compound  space group  case  theory  result
cesium strontium chloride (Cs4SrCl6)  R-3c, rhombohedral  compare: mixture  RPBE  volume V from the Hammer–Hansen–Nørskov functional (RPBE) 44.91 Å³/atom; formation energy computed using the RPBE functional -2.113 eV atom⁻¹
NaVAs  P4/nmm  -  DFT-r2SCAN  crystal density 4.27 g/cm³; formation energy with respect to competing phases 7 meV atom⁻¹; E_coh 3.45 eV atom⁻¹; N(EF) 0.02 per eV per atom
La2CoO3F3  C2/c, monoclinic  -  DFT-r2SCAN  ΔHf -3.28 eV atom⁻¹
yttrium ruthenium germanide (YRu2Ge2)  I4/mmm, tetragonal  -  DFT-PBE  ΔHf -0.64 eV atom⁻¹